DFT results

Task: estimate the DFT (PBEsol) result for a slab model of the (110) surface of Zr4N (≈11-Å-thick layer).
Answer: work function φ 3.20 eV